Formula & Case & Theory & Remark & Result \\
\hline
an O vacancy with added H near the interface of amorphous HfO2 on amorphous InGa3Zn2O8 & 2.5 Å into the amorphous InGa3Zn2O8 from interface 1 & r²SCAN & one site in one model; one charge is only metastable; the glass itself may hold the carrier; the passivant doesn't stay bonded at the defect; includes a wider rearrangement of the stack; the same calculation in HSE06 missed its lab check & transition level above valence band of amorphous InGa3Zn2O8 (+3/+1) 2.10 eV \\
O vacancy with 2 added H atoms near the amorphous Al₂O₃/amorphous InGa₃Zn₂O₈ interface & distance from interface 2 into the amorphous Al₂O₃: 0.4 Å & HSE06 & one site in one model; the passivant doesn't stay bonded at the defect; includes a wider rearrangement of the stack; an unsure charge correction; this method missed its lab check & transition level above valence band of amorphous InGa3Zn2O8 (+4/+2) 2.81 eV \\